Calculated properties

At the MS2 level, the (110) surface of zinc-blende GaAs (space group F-43m) (16.0 Å film) (remark: doubtful: it includes the strain energy of another functional's geometry) shows a surface formation energy of 0.71 J/m². When the (110) surface of GaAs (F-43m) is measured, the surface energy is 0.76 J/m² (single crystal, (110) face, double cantilever beam).
According to PBE, a HgZnSe₂(112̄0) slab (space group P3m1) (4.2 Å film) has a surface formation energy of 0.10 J/m².
According to MACE-MPA-0 (machine-learned potential), the (110) surface of HfSiO₄ (hafnium(IV) silicate) (space group I4₁/amd) (7.0 Å film) has a surface formation energy of 1.23 J/m².
According to MACE-MPA-0+D3(BJ) (machine-learned potential), a wurtzite indium monophosphide(101̄0) slab (space group P6₃mc) (3.6 Å film) has a surface formation energy of 0.63 J/m². When InP (F-43m) is measured, the surface energy is 0.86 J/m² (single crystal, (110) face, indentation bend fracture).